formula	symmetry	case	functional	remark	result
lithium monophosphide	P21/c, #14	electron carriers	HSE06 + SOC	-	Seebeck coefficient at 900 K (doping 1e+18 per cm³) -636 μV/K; Seebeck coefficient at 900 K (doping 1e+19 per cm³) -440 μV/K; Seebeck coefficient at 900 K (doping 1e+20 per cm³) -257 μV/K; Seebeck coefficient at 900 K (doping 1e+21 per cm³) -125 μV/K
CaHAsO4·2H2O	Cc	holes	HSE06 + SOC	The holes are so heavy that they may hop rather than move in bands, which the calculation assumes	Seebeck coefficient at 900 K (doping 1e+18 per cm³) 840 μV/K; Seebeck coefficient at 900 K (doping 1e+19 per cm³) 642 μV/K; Seebeck coefficient at 900 K (doping 1e+20 per cm³) 444 μV/K; Seebeck coefficient at 900 K (doping 1e+21 per cm³) 244 μV/K
magnesium sulphide	P63mc, #186	electron carriers	r2SCAN + SOC	-	Seebeck coefficient at 900 K (doping 1e+18 per cm³) -490 μV/K; Seebeck coefficient at 900 K (doping 1e+19 per cm³) -297 μV/K; Seebeck coefficient at 900 K (doping 1e+20 per cm³) -146 μV/K
YAuO2	R-3m, #166	electron carriers	r2SCAN + SOC	-	Seebeck coefficient at 900 K (doping 1e+18 per cm³) -652 μV/K; Seebeck coefficient at 900 K (doping 1e+19 per cm³) -454 μV/K; Seebeck coefficient at 900 K (doping 1e+20 per cm³) -260 μV/K; Seebeck coefficient at 900 K (doping 1e+21 per cm³) -104 μV/K
Sr4As2O	I4/mmm, #139	positive charge carriers (holes)	HSE06 + SOC	-	Seebeck coefficient at 900 K (doping 1e+18 per cm³) 682 μV/K; Seebeck coefficient at 900 K (doping 1e+19 per cm³) 484 μV/K; Seebeck coefficient at 900 K (doping 1e+20 per cm³) 290 μV/K; Seebeck coefficient at 900 K (doping 1e+21 per cm³) 129 μV/K
Sr4AsNTe	Cmcm, #63	positive charge carriers (holes)	HSE06 + SOC	-	Seebeck coefficient at 900 K (doping 1e+18 per cm³) 643 μV/K; Seebeck coefficient at 900 K (doping 1e+19 per cm³) 451 μV/K; Seebeck coefficient at 900 K (doping 1e+20 per cm³) 261 μV/K; Seebeck coefficient at 900 K (doping 1e+21 per cm³) 104 μV/K
DyCuOSe	P4/nmm, #129	electron carriers	HSE06	-	Seebeck coefficient at 900 K (doping 1e+18 per cm³) -476 μV/K; Seebeck coefficient at 900 K (doping 1e+19 per cm³) -283 μV/K; Seebeck coefficient at 900 K (doping 1e+20 per cm³) -129 μV/K
zinc-blende gallium(III) arsenide	F-43m, #216	positive charge carriers (holes)	r2SCAN + SOC	The undoped crystal's own electrons and holes change the coefficient by 10 μV/K or more up to 10¹⁸ per cm³ at 900 K, and the second set's often at heavier doping and lower temperature too. Those values hang on the gap, and on giving electrons and holes the same relaxation time. r2SCAN usually makes a gap too narrow. HSE06 gives these bands a gap of 1.26 eV	Seebeck coefficient at 900 K (doping 1e+18 per cm³) 596 μV/K; Seebeck coefficient at 900 K (doping 1e+19 per cm³) 425 μV/K; Seebeck coefficient at 900 K (doping 1e+20 per cm³) 241 μV/K; Seebeck coefficient at 900 K (doping 1e+21 per cm³) 105 μV/K
calcium metaplumbate	Pnma, #62	electron carriers	HSE06 + SOC	-	Seebeck coefficient at 900 K (doping 1e+18 per cm³) -527 μV/K; Seebeck coefficient at 900 K (doping 1e+19 per cm³) -330 μV/K; Seebeck coefficient at 900 K (doping 1e+20 per cm³) -151 μV/K
barium hexatitanate	P-1, #2	electron carriers	r2SCAN + SOC	The electrons are so heavy that they may hop rather than move in bands, which the calculation assumes	Seebeck coefficient at 900 K (doping 1e+18 per cm³) -822 μV/K; Seebeck coefficient at 900 K (doping 1e+19 per cm³) -624 μV/K; Seebeck coefficient at 900 K (doping 1e+20 per cm³) -426 μV/K; Seebeck coefficient at 900 K (doping 1e+21 per cm³) -227 μV/K
MgCd3O4	Cmmm, #65	positive charge carriers (holes)	r2SCAN + SOC	The undoped crystal's own electrons and holes change the coefficient by 10 μV/K or more up to 10¹⁸ per cm³ at 600 K and up to 10¹⁹ at 900 K, and the second set's often at heavier doping and lower temperature too. Those values, of which some even have their sign reversed, hang on the gap, and on giving electrons and holes the same relaxation time. r2SCAN usually makes a gap too narrow. HSE06 gives these bands a gap of 1.33 eV	Seebeck coefficient at 900 K (doping 1e+18 per cm³) -87 μV/K; Seebeck coefficient at 900 K (doping 1e+19 per cm³) 260 μV/K; Seebeck coefficient at 900 K (doping 1e+20 per cm³) 416 μV/K; Seebeck coefficient at 900 K (doping 1e+21 per cm³) 228 μV/K
Ba2Al2O5	Imma, #74	electron carriers	HSE06 + SOC	-	Seebeck coefficient at 900 K (doping 1e+18 per cm³) -540 μV/K; Seebeck coefficient at 900 K (doping 1e+19 per cm³) -343 μV/K; Seebeck coefficient at 900 K (doping 1e+20 per cm³) -162 μV/K
PdGeS3	C2/m, #12	electron carriers	r2SCAN + SOC	-	Seebeck coefficient at 900 K (doping 1e+18 per cm³) -688 μV/K; Seebeck coefficient at 900 K (doping 1e+19 per cm³) -493 μV/K; Seebeck coefficient at 900 K (doping 1e+20 per cm³) -301 μV/K; Seebeck coefficient at 900 K (doping 1e+21 per cm³) -140 μV/K
Rh3InSnSe2	R-3m, #166	electron carriers	r2SCAN + SOC	The undoped crystal's own electrons and holes change the coefficient by 10 μV/K or more up to 10²¹ per cm³ at 300 K, up to 10²¹ at 600 K and up to 10²¹ at 900 K, and the second set's often at heavier doping and lower temperature too. Those values hang on the overlap, and on giving electrons and holes the same relaxation time. r2SCAN can close a real gap. HSE06 gives these bands no gap	Seebeck coefficient at 900 K (doping 1e+18 per cm³) -8 μV/K; Seebeck coefficient at 900 K (doping 1e+19 per cm³) -9 μV/K; Seebeck coefficient at 900 K (doping 1e+20 per cm³) -12 μV/K; Seebeck coefficient at 900 K (doping 1e+21 per cm³) -37 μV/K
KCu2NbS4	Ama2, #40	electron carriers	HSE06 + SOC	-	Seebeck coefficient at 900 K (doping 1e+18 per cm³) -780 μV/K; Seebeck coefficient at 900 K (doping 1e+19 per cm³) -581 μV/K; Seebeck coefficient at 900 K (doping 1e+20 per cm³) -382 μV/K; Seebeck coefficient at 900 K (doping 1e+21 per cm³) -182 μV/K
bulk Janus 2H-molybdenum sulfoselenide	-	positive charge carriers (holes)	HSE06 + SOC	-	Seebeck coefficient at 900 K (doping 1e+18 per cm³) 604 μV/K; Seebeck coefficient at 900 K (doping 1e+19 per cm³) 410 μV/K; Seebeck coefficient at 900 K (doping 1e+20 per cm³) 220 μV/K; Seebeck coefficient at 900 K (doping 1e+21 per cm³) 91 μV/K